Calculated properties

crystal, symmetry, case, theory, remark, result
Ta8Os3Ir5Be3Al3Sn5, R3m, -, r2SCAN, -, net magnetization 0.0 μB per atom
monoclinic Cu2W4O13, Cc, "element: Cu, temperature: 600, vacancies: 0", "PET-MAD corrected by r2SCAN, by classical dynamics", from simulated cells that differ widely, "log10 tracer self-diffusion coefficient of copper at 600 K with no defects introduced (DFT-corrected force-field MD, value or upper bound) -6.25 cm²/s; base-10 logarithm of the copper ion conductivity (or its upper limit) in the pristine crystal at 600 K from molecular dynamics using a DFT-corrected interatomic potential -1.64 S/cm"
orthorhombic NbPtAl, Cmcm, -, r2SCAN, -, E_f -0.8 eV/atom
orthorhombic NbO(PO4), -, -, "r2SCAN (on a learned potential's structures, which DFT didn't relax again where its forces were small, with any size correction from that potential's own relaxations)", -, 3D percolation barrier for vacancy-mediated O migration 2.38 eV
BiHgO2Cl, P21/m, -, HSE06, -, computed energy band gap 3.1 eV
W7Te12S14, P3, (0001) surface, r2SCAN, -, E_surf 0.0 J/m^2
orthorhombic WPt, Pmma, -, OFR2, -, mass density 20.85 g/cc; total DOS at the Fermi energy 0.66 per eV per atom
orthorhombic LiFe2Ir4Ga, Pmm2, -, r2SCAN, -, net magnetization 0.0 μB per atom
monoclinic ordered Li2Hf0.5Ti0.5O3, C2/c, -, r2SCAN, -, mean atomic volume 9 A^3/atom
rhombohedral CaPoO3, R-3, elements: metals, r2SCAN, -, minimum site-exchange energy of two unlike atoms 0.16 eV
orthorhombic YP3O9, C222_1, -, r2SCAN, -, compression modulus 82 GPa
Ti2TcNi2Ga, P-3m1, "(11-20) surface, sites: 2", "RPA, on RPBE's structures", -, CO adsorption energy E_ads calculated within the random-phase approximation (RPA) -1.61 eV
hexagonal Ca2HfO3, P6_3/mmc, -, r2SCAN, -, mass density 6.68 g/cc; E_coh 6.13 eV/atom
LiCa2IBr2ClF, P-1, -, HSE06, -, computed direct band gap 5.82 eV
rhombohedral Ta16S31, R3m, -, r2SCAN, -, mass density 6.49 g/cc; energy relative to the most stable decomposition products 33 meV per atom; E_coh 5.84 eV/atom; total DOS at the Fermi energy 0.27 per eV per atom
tetragonal Bi2O3, P4/nmm, orbitals: Bi O, "the single-layer tool (HSE06, on r2SCAN+D4's structure)", -, free-standing single-layer band gap calculated with the HSE06 hybrid functional 1.32 eV